DFT results

Compound & Symmetry & Theory & Remark & Result \\
\hline
BaRhO$_{6}$I & #149 & MACE-MPA-0+D3(BJ) (machine-learned potential) & - & elastic stiffness c44 31.81 GPa; Hill-averaged Poisson ratio 0.318; v$_{L}$ (polycrystal) 4.834 km s⁻¹; polycrystalline transverse sound velocity 2.498 km s⁻¹; Debye temperature Θ$_{D}$ from the average sound velocity 333.2 K \\
Ca$_{2}$PdSn & #123 & PBEsol & - & elastic stiffness c44 32.30 GPa; intraband plasma frequency ω$_{p}$ (isotropic average) 5.412 eV; ab-plane unscreened plasma frequency 6.183 eV; free-carrier plasma energy in the c direction 3.377 eV; ρ × λ (directional average) 15.73 10⁻¹⁶ Ω m²; in-plane ρ$_{0}$ × λ (⊥ c) 12.21 10⁻¹⁶ Ω m² \\
ZrAuAl & #216 & WC & - & elastic stiffness c44 65.40 GPa; Hill-averaged Poisson ratio 0.305; v$_{L}$ (polycrystal) 4.901 km s⁻¹; polycrystalline transverse sound velocity 2.594 km s⁻¹; Debye temperature Θ$_{D}$ from the average sound velocity 315.6 K \\
Zr$_{2}$PtAu & #123 & r²SCAN & - & elastic stiffness c44 60.37 GPa \\
MgAu$_{2}$SiTe$_{4}$ & #121 & PBEsol & - & elastic stiffness c44 21.18 GPa; Hill-averaged Poisson ratio 0.371; v$_{L}$ (polycrystal) 3.286 km s⁻¹; polycrystalline transverse sound velocity 1.488 km s⁻¹; Debye temperature Θ$_{D}$ from the average sound velocity 160.7 K \\
InAl$_{2}$P$_{2}$N & #119 & PET-OMat-S (machine-learned potential) & - & elastic stiffness c44 51.66 GPa; Hill-averaged Poisson ratio 0.294; empirically estimated Vickers hardness 6.607 GPa; v$_{L}$ (polycrystal) 6.345 km s⁻¹; polycrystalline transverse sound velocity 3.428 km s⁻¹; Debye temperature Θ$_{D}$ from the average sound velocity 433.1 K \\
Ti2Nb2Ru & R-3m & PET-OMat-S (machine-learned potential) & - & elastic stiffness c44 56.47 GPa; maximum zone-centre phonon frequency ω$_{max}$ of the modelled cell 246.9 1/cm; Hill-averaged Poisson ratio 0.367; v$_{L}$ (polycrystal) 5.357 km s⁻¹; polycrystalline transverse sound velocity 2.457 km s⁻¹; Debye temperature Θ$_{D}$ from the average sound velocity 322.6 K \\
K3NbO4 & I4/mmm & MACE-MPA-0 (machine-learned potential) & - & elastic stiffness c44 28.98 GPa; Hill-averaged Poisson ratio 0.266; v$_{L}$ (polycrystal) 5.798 km s⁻¹; polycrystalline transverse sound velocity 3.273 km s⁻¹; Debye temperature Θ$_{D}$ from the average sound velocity 423.5 K \\
ScZr$_{3}$Ga$_{2}$ & #115 & MACE-MPA-0 (machine-learned potential) & - & elastic stiffness c44 27.76 GPa; Hill-averaged Poisson ratio 0.343 \\
TaVCo$_{2}$Sb$_{2}$ & #115 & MACE-MPA-0 (machine-learned potential) & - & elastic stiffness c44 45.78 GPa; Hill-averaged Poisson ratio 0.339; v$_{L}$ (polycrystal) 5.001 km s⁻¹; polycrystalline transverse sound velocity 2.469 km s⁻¹; Debye temperature Θ$_{D}$ from the average sound velocity 320.6 K \\
Ti2PtAgAl2 & P-6m2, no. 187 & EAM (force field) & - & elastic stiffness c44 12.86 GPa; Hill-averaged Poisson ratio 0.381; v$_{L}$ (polycrystal) 4.230 km s⁻¹; polycrystalline transverse sound velocity 1.857 km s⁻¹; Debye temperature Θ$_{D}$ from the average sound velocity 242.2 K \\
BeMn$_{3}$Te$_{4}$ & #156 & SevenNet-0 (machine-learned potential) & not the ground state & elastic stiffness c44 7.83 GPa; Hill-averaged Poisson ratio 0.386; v$_{L}$ (polycrystal) 3.458 km s⁻¹; polycrystalline transverse sound velocity 1.488 km s⁻¹; Debye temperature Θ$_{D}$ from the average sound velocity 161.3 K \\
Zr$_{5}$VC$_{6}$ & #164 & PET-OMat-S (machine-learned potential) & - & elastic stiffness c44 168.9 GPa; Hill-averaged Poisson ratio 0.208; v$_{L}$ (polycrystal) 8.184 km s⁻¹; polycrystalline transverse sound velocity 4.967 km s⁻¹; Debye temperature Θ$_{D}$ from the average sound velocity 707.1 K \\
La$_{4}$Ga$_{2}$N & #139 & PET-MAD-S 1.6 (machine-learned potential) & - & elastic stiffness c44 19.58 GPa; Hill-averaged Poisson ratio 0.297; v$_{L}$ (polycrystal) 3.815 km s⁻¹; polycrystalline transverse sound velocity 2.049 km s⁻¹; Debye temperature Θ$_{D}$ from the average sound velocity 224.8 K \\
MgAg$_{2}$PbS$_{4}$ & #111 & PET-OMAD-S (machine-learned potential) & - & elastic stiffness c44 24.12 GPa; Hill-averaged Poisson ratio 0.361; v$_{L}$ (polycrystal) 3.950 km s⁻¹; polycrystalline transverse sound velocity 1.840 km s⁻¹; Debye temperature Θ$_{D}$ from the average sound velocity 213.8 K \\
CaZrIr & #129 & PET-OMat-S (machine-learned potential) & - & elastic stiffness c44 13.48 GPa; Hill-averaged Poisson ratio 0.369; v$_{L}$ (polycrystal) 3.578 km s⁻¹; polycrystalline transverse sound velocity 1.628 km s⁻¹; Debye temperature Θ$_{D}$ from the average sound velocity 186.8 K \\
RhZn$_{2}$Ga & #194 & PET-OMat-S (machine-learned potential) & - & elastic stiffness c44 34.18 GPa; Hill-averaged Poisson ratio 0.351; v$_{L}$ (polycrystal) 4.449 km s⁻¹; polycrystalline transverse sound velocity 2.129 km s⁻¹; Debye temperature Θ$_{D}$ from the average sound velocity 284.8 K \\
ScZrPd6 & P4/mmm & PET-OMat-S (machine-learned potential) & - & elastic stiffness c44 92.84 GPa; Hill-averaged Poisson ratio 0.300; v$_{L}$ (polycrystal) 5.025 km s⁻¹; polycrystalline transverse sound velocity 2.688 km s⁻¹; Debye temperature Θ$_{D}$ from the average sound velocity 353.5 K \\
Sc3Y2N5 & I4/mmm & PBEsol & - & elastic stiffness c44 142.6 GPa; Hill-averaged Poisson ratio 0.198; v$_{L}$ (polycrystal) 8.642 km s⁻¹; polycrystalline transverse sound velocity 5.304 km s⁻¹; Debye temperature Θ$_{D}$ from the average sound velocity 750.3 K \\
Al6NP4As & P3m1 & GFN1-xTB (tight binding) & - & elastic stiffness c44 28.23 GPa; Hill-averaged Poisson ratio 0.296; empirically estimated Vickers hardness 5.045 GPa; v$_{L}$ (polycrystal) 6.671 km s⁻¹; polycrystalline transverse sound velocity 3.591 km s⁻¹; Debye temperature Θ$_{D}$ from the average sound velocity 439.6 K \\
MoCd$_{4}$ & #229 & HISS & - & elastic stiffness c44 34.63 GPa; largest single-site spin moment (m$_{max}$) 3.276 μ_B; Hill-averaged Poisson ratio 0.306; v$_{L}$ (polycrystal) 3.239 km s⁻¹; polycrystalline transverse sound velocity 1.712 km s⁻¹; Debye temperature Θ$_{D}$ from the average sound velocity 186.5 K \\
Zr$_{4}$SnC$_{2}$As & #187 & PBEsol & - & elastic stiffness c44 115.6 GPa; Hill-averaged Poisson ratio 0.237; v$_{L}$ (polycrystal) 6.276 km s⁻¹; polycrystalline transverse sound velocity 3.683 km s⁻¹; Debye temperature Θ$_{D}$ from the average sound velocity 474.5 K \\
RuRh$_{4}$Co$_{5}$ & #123 & PBEsol & doubtful: it relaxed to a cell whose proportions differ from the given one's by over 8% & elastic stiffness c44 129.2 GPa; largest single-site spin moment (m$_{max}$) 1.969 μ_B \\
TiV$_{2}$Ru & #216 & AM05 & - & elastic stiffness c44 60.66 GPa; Hill-averaged Poisson ratio 0.347; v$_{L}$ (polycrystal) 6.448 km s⁻¹; polycrystalline transverse sound velocity 3.120 km s⁻¹; Debye temperature Θ$_{D}$ from the average sound velocity 437.3 K \\
Ca2CuPtN & P4/mmm & HSE06 & - & elastic stiffness c44 36.03 GPa; Hill-averaged Poisson ratio 0.256; v$_{L}$ (polycrystal) 4.760 km s⁻¹; polycrystalline transverse sound velocity 2.727 km s⁻¹; Debye temperature Θ$_{D}$ from the average sound velocity 344.8 K \\
CGe$_{3}$Si$_{8}$ & #156 & PET-OMAD-S (machine-learned potential) & - & elastic stiffness c44 44.00 GPa; Hill-averaged Poisson ratio 0.272; empirically estimated Vickers hardness 7.286 GPa; v$_{L}$ (polycrystal) 6.795 km s⁻¹; polycrystalline transverse sound velocity 3.805 km s⁻¹; Debye temperature Θ$_{D}$ from the average sound velocity 473.6 K \\
KCl$_{2}$F & #123 & LDA & - & elastic stiffness c44 -2.67 GPa \\
ZnGeN$_{2}$ (zinc germanium nitride) & #166 & PET-OMAD-S+D3(BJ) (machine-learned potential) & - & elastic stiffness c44 65.10 GPa; Hill-averaged Poisson ratio 0.272; v$_{L}$ (polycrystal) 7.090 km s⁻¹; polycrystalline transverse sound velocity 3.968 km s⁻¹; Debye temperature Θ$_{D}$ from the average sound velocity 626.3 K \\
LuTl$_{2}$InCl$_{6}$ & #146 & PET-OMat-S (machine-learned potential) & - & elastic stiffness c44 5.52 GPa; Hill-averaged Poisson ratio 0.372; v$_{L}$ (polycrystal) 2.135 km s⁻¹; polycrystalline transverse sound velocity 0.964 km s⁻¹; Debye temperature Θ$_{D}$ from the average sound velocity 99.37 K \\
La$_{4}$Ti$_{2}$MgZnN$_{2}$ & #139 & MACE-MPA-0 (machine-learned potential) & - & elastic stiffness c44 45.97 GPa; Hill-averaged Poisson ratio 0.265; v$_{L}$ (polycrystal) 4.662 km s⁻¹; polycrystalline transverse sound velocity 2.638 km s⁻¹; Debye temperature Θ$_{D}$ from the average sound velocity 308.0 K \\
Hg$_{4}$SSe$_{2}$Te & #121 & PBEsol & - & elastic stiffness c44 22.28 GPa; maximum zone-centre phonon frequency ω$_{max}$ of the modelled cell 241.0 1/cm; Hill-averaged Poisson ratio 0.370; v$_{L}$ (polycrystal) 2.966 km s⁻¹; polycrystalline transverse sound velocity 1.347 km s⁻¹; Debye temperature Θ$_{D}$ from the average sound velocity 146.8 K \\
Ti$_{2}$WNi & #123 & PET-OMat-S (machine-learned potential) & - & elastic stiffness c44 50.20 GPa; Hill-averaged Poisson ratio 0.356; v$_{L}$ (polycrystal) 4.970 km s⁻¹; polycrystalline transverse sound velocity 2.348 km s⁻¹; Debye temperature Θ$_{D}$ from the average sound velocity 319.9 K \\